Simulation summary

When the reaction La-O-H* + InMe3 → La-O-InMe2* + CH4 (next cycle's ligand exchange; following O-H* + LaCp3 → O-La(C5H5)2* + CpH and then O-La(C5H5)2* + H2O → O-La(C5H5)(OH)* + CpH and then O-La(C5H5)(OH)* + H2O → O-La(OH)2* + CpH; the grafted La is bonded to two O and two OH of the surface) on (101)-oriented alpha-cristobalite SiO₂ with a silanol number of 4.9 OH/nm2 (all single silanols) (1.63 nm² cell) is calculated with transition-state theory on rev-vdW-DF2//r2SCAN+rVV10 (remark: r2SCAN+rVV10 missed its lab check on barriers; a higher saddle may lie on the way; the reference surface relaxed to a lower form; the starting fragment isn't quite the equation's), the log10 k for the surface reaction of the adsorbed reactant (k in s⁻¹, 400 °C) is 5.9.